Simulation summary

compound, space group, theory, remark, formation energy per atom [eV/atom]
RuNiZr4, I422, HSE, -, -0.36
RuPtW2, Amm2, r2SCAN+SOC, -, 0.00
Na2BiSbSe4, P2/m, GGA-PBEsol, -, -0.68
AlScPAs, Cm, HSE, -, -0.84
Nb3SeS8, C2/m, HSE06+D3(BJ), -, -0.80
CuGeNS, P6_3mc, SevenNet-0 (machine-learned potential), -, 0.59
ordered HfS1.75Te0.25, Pm, rVV10, -, -1.57
Mg4Te7O, R3, rMS-RPBEl, -, -0.70
zircon-type ScVO4, I41/amd, GGA-PBEsol, -, -2.95
BaMgTe2, Cmcm, SOGGA, -, -1.21
PdTiGe, P-62m, GGA-PBEsol, -, -0.76
AgPt2Mo, P4/mmm, DFT-LDA, -, -0.25
ZnY4Si3, P4/mmm, HSE, doubtful: it includes the strain energy of another functional's geometry, -0.49
Sr2Ir2GaSi, P4mm, GGA-PBEsol, -, -0.64
GeSi2, I4_1/amd, SOGGA11, -, 0.01
AlB3P2As2, P3m1, DFT-LDA, -, -0.11
AlPtIrMn, F-43m, r²SCAN, -, -0.80
NiAgY, Imma, MACE-MPA-0 (machine-learned potential), -, -0.22
Ga5Al3Sb8, Amm2, GGA-PBEsol, -, -0.12
CdPtNbLi, F-43m, DFT-LDA, -, -0.38
InCu2TlCl6, R-3, PET-OMat-S (machine-learned potential), -, -0.99
Ag2CdSnSe2S2, Pm, HSE, -, -0.38
GaCd2AuTe4, I-42m, optB88-vdW, -, -0.28
PdRb2F2I2, Pmm2, TM, -, -1.66
Tl2CaTe4, Cccm, GGA-PBEsol, -, -0.46
ordered HgS0.5Se0.25Te0.25, Amm2, GGA-PBEsol, -, -0.17
AuNiPt8, P4/m, r²SCAN, -, -0.01
HgCsSb, R3m, PET-OMat-S (machine-learned potential), -, -0.32
CTAS (Ca3Al3Si2TaO14), -, SevenNet-0 (machine-learned potential), -, -3.08
Cu4PdHf, F-43m, DFT-LDA, -, -0.35
Cu2ZnSiSeSTe2, Cm, r2SCAN+D3(BJ)-ATM, -, -0.36
Cu3HfSe2S2, Cmm2, GGA-PBEsol, -, -0.56